Formula	Symmetry	Case	Method	Result
tetradymite-type Sb2SeTe2	-	two-dimensional crystal, 3 ML	PBE+D3(BJ)	ionisation energy 4.62 eV
BiSb3Te6	Pm	sheet, 1 layer	DFT (LDA)	EA 4.49 eV
IrNiSi2	Pmm2	-	DFT (PBE)	N(E) within ~0.2 eV of E_F 0.284 states/eV per atom; ⟨v_F⟩ 5.442 10⁵ m/s
Ta3Nb2VN6	P321, no. 150	-	PET-OMAD-S (machine-learned potential)	E_f -1.29 eV/atom